Within ωB97X-D3(BJ), ZrCl4 + GeH2 → Zr(GeH2Cl)Cl3 (insertion, gas phase) (remark: the bond is only partly broken in the product) is found to have a d(Zr–Cl) of the broken bond in the product of 2.59 angstrom, a Mayer's bond order for the ruptured zirconium-chlorine bond in the reaction product of 0.53, a distance between the newly bonded Zr and Ge atoms in the product of 2.68 angstrom, a Mayer bond order of the new Zr-Ge bond in the product of 0.75, a distance between the newly bonded Ge and Cl atoms in the product of 2.33 angstrom and a Mayer bond order of the new Ge-Cl bond in the product of 0.67.